First-principles data

With HSE06 ΔSCF on r²SCAN geometries, we obtain for the $\mathrm{C_{Si}}$–$\mathrm{Li_{i}}$ complex in alpha-quartz SiO$_{2}$ (#154) (charge +1, atom: Li with 4 O at 1.95 to 2.03 Å and 1 C at 2.50 Å, part of the defect) (remark: such values missed their lab check, which had only other elements) a Li 1s binding energy minus that of interstitial lithium in charge state +1 of 0.07 eV.
With transition-state theory on r²SCAN-D4//ωB97M-V, we obtain for the gas-phase reaction SiH3Cl → SiH2 + HCl (remark: not checked against measurements; the saddle lies below the separated products) a base-10 logarithm of the high-pressure limiting rate constant (in s⁻¹) at 200 °C of -19.2, a base-10 logarithm of the high-pressure limiting rate constant (in s⁻¹) at 300 °C of -12.8 and a base-10 logarithm of the high-pressure limiting rate constant (in s⁻¹) at 400 °C of -8.4.
Calculations on the gas-phase reaction GeCl3(NHEt) → GeHCl3 + HN=CHMe with ωB97M-V//PBE0-D3(BJ) (remark: not checked against measurements) yield a H$_{TS}$ − H$_{reactants}$ at 298 K, single step of 282.8 kJ mol⁻¹, a Gibbs free energy of activation at 298 K and 1 bar (one step) of 285 kJ mol⁻¹, a Gibbs free energy of activation at 500 K and 1 bar (one step) of 285 kJ mol⁻¹ and a Gibbs free energy of activation at 700 K and 1 bar (one step) of 286 kJ mol⁻¹.
With r²SCAN ΔSCF on r²SCAN+rVV10 geometries, we obtain for an I atom (bonded to Si) of intact adsorbed SiH2I2 on Ir(111)-(2×2)-O (θ = 1/4, fcc sites) (surface concentration Γ = 0.98 nm⁻²) (remark: its lab check passed, but had no case like this; at best metastable, as a reacted form is lower; a charge-transfer final state, so the main line may lie higher) an I 3d5/2 core-level binding energy (CLBE, Fermi-level reference, aligned to one measured peak) of 618.35 eV.